Computed values

Ga2PAs (space group Pmn21), +1% biaxial strain in the (001) plane by PBEsol+D3 -> electron effective mass 0.07 electron masses